rev-vdW-DF2 predicts that C in place of one Al atom 2.1 Å below the Al/Co-terminated CoAl(110) surface (C relaxes off the site) has a C z-coordinate relative to the top atoms of the clean slab (positive towards vacuum) of -1.37 Å, an off-center displacement of C of 1.14 Å, a shortest C–Co distance of 1.81 Å, a shortest C–Al distance of 2.17 Å, an AIM atomic charge q_C of -0.95 e and a max. host atom displacement of 0.39 Å.